Computed values

Within GGA-PBEsol, Pb substituting for Al (11-fold site) in delta-Al3Ni2 [P-3m1] (1 in 18) is found to have a substitutional energy of 1.67 eV. Hg substituting for Al (site 4 of 5) in InAl5As4Sb2 [P3m1] (1 in 20) was studied in HSE06 hybrid DFT (remark: doubtful: it includes the strain energy of another functional's geometry), where its substitutional energy equals 1.15 eV. Ga substituting for N in cubic CuBC₄N₄ [P4̄3m, No. 215] (substituted fraction x = 1/16) was studied in HSE06 hybrid DFT, where its substitutional energy equals 4.18 eV. Y substituting for La in orthorhombic ScLaC [Pmmn, No. 59] (substituted fraction x = 1/12) was studied in HSE06 hybrid DFT, where its substitutional energy equals -0.16 eV. Zr substituting for Ga in wurtzite GaN (substituted fraction x = 1/18) was studied in PET-OMat-S (machine-learned potential), where its substitutional energy equals -1.30 eV. Co substituting for Rh in trigonal RhKTe₂ [P3̄m1, No. 164] (substituted fraction x = 1/9) was studied in HSE06 hybrid DFT, where its substitutional energy equals 1.27 eV. S substituting for As (site 2 of 3) in monoclinic Ga₇P₄As₃ [Cm, No. 8] (substituted fraction x = 1/9) was studied in PET-OMat-S (machine-learned potential), where its substitutional energy equals -0.21 eV. Within r2SCAN meta-GGA, Lu substituting for Sc in cubic Cu₄RhSc [F4̄3m, No. 216] (substituted fraction x = 1/4) is found to have a substitutional energy of -0.03 eV. Vanadium substituting for Mo in trigonal MoN [P3m1, No. 156] (substituted fraction x = 1/18) was studied in r2SCAN meta-GGA, where its substitutional energy equals -2.04 eV. Cd substituting for Zn (next to 1 Ni and 2 Zn) in orthorhombic Zn₃NiLa₂ [Pmm2, No. 25] (substituted fraction x = 1/12) was studied in PET-OMAD-S (machine-learned potential) (remark: doubtful: it relaxed to a cell whose proportions differ from the given one's by over 8%), where its substitutional energy equals -0.05 eV. Within SevenNet-l3i5 (machine-learned potential), Si substituting for Bi (site 2 of 3) in monoclinic Bi₃SbTe₆ [P2₁/m, No. 11] (substituted fraction x = 1/12) is found to have a substitutional energy of 0.96 eV. Cd substituting for Al (site 6 of 7) in monoclinic Al₇GaP₃As₅ [Pm, No. 6] (substituted fraction x = 1/14) was studied in DFT-LDA (remark: doubtful: it includes the strain energy of another functional's geometry), where its substitutional energy equals 1.67 eV. Pb substituting for Al in orthorhombic AlGa₃BAs₅ [Imm2, No. 44] (substituted fraction x = 1/5) was studied in r2SCAN+SOC (remark: doubtful: it includes the strain energy of another functional's geometry), where its substitutional energy equals 2.60 eV. Within GGA-PBEsol, Ge substituting for Si in wurtzite-stannite Cu₂MgSiSe₄ (substituted fraction x = 1/4) is found to have a substitutional energy of 0.46 eV. O substituting for F (site 1 of 3) in monoclinic NiBF₅ [C2/c, No. 15] (substituted fraction x = 1/20) was studied in HSE06 hybrid DFT (remark: not the ground state; doubtful: it includes the strain energy of another functional's geometry), where its substitutional energy equals 3.26 eV. Within SevenNet-0 (machine-learned potential), N substituting for O in cubic Rh₃CaO₄ [Pm3̄n, No. 223] (substituted fraction x = 1/16) is found to have a substitutional energy of 2.82 eV. Within HSE06 hybrid DFT, As substituting for N in pyrite-type GeN₂ (substituted fraction x = 1/16) (remark: doubtful: it includes the strain energy of another functional's geometry) is found to have a substitutional energy of 4.64 eV. Within GGA-PBEsol, Ba substituting for Mg in geikielite (MgTiO3) [R-3] (1 in 14) is found to have a substitutional energy of 1.62 eV. Si substituting for Ge in orthorhombic GaFeGe [Fddd, No. 70] (substituted fraction x = 1/12) was studied in HSE06 hybrid DFT (remark: doubtful: it includes the strain energy of another functional's geometry), where its substitutional energy equals -0.06 eV. Within GGA-PBEsol, Br substituting for N in orthorhombic Ge₂N₂O [Cmc2₁, No. 36] (substituted fraction x = 1/16) is found to have a substitutional energy of 3.71 eV. In substituting for Te (next to 3 As) in Ge2As2Te5 [P-3m1] (1 in 20) was studied in LAK (remark: doubtful: it includes the strain energy of another functional's geometry), where its substitutional energy equals -0.42 eV. In substituting for Pb (site 2 of 4) in triclinic Pb₈STe₇ [P1̄, No. 2] (substituted fraction x = 1/16) was studied in PET-OMat-S (machine-learned potential), where its substitutional energy equals 0.28 eV. Cd substituting for Ag in monoclinic AgY₂NaSe₄ [P2/m, No. 10] (substituted fraction x = 1/4) was studied in PET-OMat-S (machine-learned potential), where its substitutional energy equals -0.07 eV. Ge substituting for Si (next to 1 Si and 3 Sn) in monoclinic Sn₃Si₂ [Cm, No. 8] (substituted fraction x = 1/12) was studied in PET-OMat-S (machine-learned potential), where its substitutional energy equals -0.19 eV. Nb substituting for Ta in tetragonal Mn₄TaHf₃ [P4/mmm, No. 123] (substituted fraction x = 1/4) was studied in r2SCAN+rVV10, where its substitutional energy equals 0.24 eV. In substituting for Ti in monoclinic TiCaGeO₅ [C2/c, No. 15] (substituted fraction x = 1/4) was studied in r2SCAN+D3(BJ)-ATM (remark: doubtful: it includes the strain energy of another functional's geometry), where its substitutional energy equals 7.14 eV. Within GGA-PBEsol, Te substituting for Cl in KO2Cl [Cmcm] (1 in 8) is found to have a substitutional energy of -1.30 eV. Ir substituting for Sr in tetragonal TiSrO₃ [I4/mcm, No. 140] (substituted fraction x = 1/8) was studied in PET-OMat-S (machine-learned potential), where its substitutional energy equals 10.59 eV. H substituting for O in orthorhombic AuYOSe [Cmme, No. 67] (substituted fraction x = 1/8) was studied in GGA-PBEsol, where its substitutional energy equals 4.70 eV. Within PET-OMat-S (machine-learned potential), Pb substituting for Mg (12-fold site) in hexagonal Zn₄Mg₆Sr [P6̄m2, No. 187] (substituted fraction x = 1/18) is found to have a substitutional energy of 0.05 eV. La substituting for Ca in rhombohedral ZnCuPdCa [R3m, No. 160] (substituted fraction x = 1/8) was studied in r2SCAN meta-GGA, where its substitutional energy equals -0.40 eV. W substituting for Sb in rhombohedral Y₈Sb₃Te₄S [R3̄m, No. 166] (substituted fraction x = 1/6) was studied in OFR2 (remark: doubtful: it includes the strain energy of another functional's geometry), where its substitutional energy equals 5.38 eV.